Calculated properties

The (0001) surface of α-Zr in P63/mmc (10.2 Å film) was studied in PET-OMAD-S (machine-learned potential), where its surface energy σ equals 1.63 J/m^2. As measured, Zr (α (hcp), P63/mmc) has a mean surface energy of 1.9 J/m². In3GaScAlN6 in No. 8 was studied in PET-OMAD-S (machine-learned potential), where its V/N equals 13.7 A^3/atom. A 2D form of SnGeSeTe in No. 26 (3L) was studied in rev-vdW-DF2 (remark: doubtful), where its CBM depth below vacuum equals 3.75 eV. InGa2As3 in No. 146 was studied in HSE03, where its calculated width of the largest electronic gap close to EF equals 0.596 eV and its calculated HOMO-LUMO energy gap ΔEHL equals 0.596 eV.